HSE06 hybrid DFT predicts that a C vacancy with added 3 H near the interface of nitrided SiO2 on the polar faces of 4H-SiC (interface 1, nitrided SiO₂ against the Si face ((0001)) of 4H-SiC, 3.8 Å into the 4H-SiC) (remark: one site in one model; not checked against measurements) has a binding energy of 3 H relative to free atoms (positive = bound), in charge state +2 before and after of 5.06 eV, a binding energy of 3 H relative to free atoms (positive = bound), in charge state +1 before and after of 7.40 eV, a binding energy of 3 H relative to free atoms (positive = bound), in charge state 0 before and after of 6.94 eV, a binding energy of 3 H relative to free atoms (positive = bound), in charge state -1 before and after of 7.07 eV, a binding energy (positive if bound) relative to 3 free H atoms (Fermi level at the VBM of 4H-SiC) of 6.17 eV and a binding energy (positive if bound) relative to 3 free H atoms (Fermi level at mid-gap of 4H-SiC) of 7.40 eV. HSE06 hybrid DFT predicts that a near-interface Si vacancy bearing 3 H atoms in the Si₃N₄/Si(001) stack (Si side of interface 1, d = 3.8 Å) (remark: one site in one model; includes a wider rearrangement of the stack; not checked against measurements) has a binding energy relative to 3 atomic H (positive if bound), EF = 0 at the Si VBM of 8.88 eV. HSE06 hybrid DFT predicts that a Ga vacancy with added 3 H near the interface of Al2SiO5 on GaN(0001) (3.5 Å into the GaN from interface 1, the Ga face, (0001), of GaN against Al2SiO5) (remark: one site in one model; the defect moves or rebonds away from this site; includes a wider rearrangement of the stack; an unsure charge correction; its depth differs with its charge; not checked against measurements) has a binding energy of 3 H relative to free atoms (positive = bound), in charge state +4 before and after of 10.43 eV, a binding energy of 3 H relative to free atoms (positive = bound), in charge state +3 before and after of 9.56 eV, a binding energy of 3 H relative to free atoms (positive = bound), in charge state +2 before and after of 9.48 eV and a binding energy relative to 3 free H atoms (positive if bound), Fermi level at the VBM of GaN of 12.73 eV.